Crystal; Case; Functional; Remark; Ionization potential change ΔI compared with the bare slab (bulk valence band top to vacuum level, both faces averaged) [eV]
m-HfO2 (-111) slab in vacuum (P21/c, 5 cation layers); NH groups replacing surface oxygen one for one, 4 per 44 Å² on each face; r2SCAN+rVV10; "not checked against measurements; sensitive to the arrangement of H"; -2.38
unsupported 8-cation-layer (011) slab cleaved from ferroelectric o-Hf0.5Zr0.5O2 (Pca21); polarization along the c axis, alternating Hf/Zr layers, coverage of 4 H2O per 37 Å² on each surface; one-shot HSE06 on r2SCAN+rVV10 orbitals and geometries; "not checked against measurements; the bare film is only metastable; some molecules are loosely bound and turn easily; sensitive to the arrangement of H"; -0.39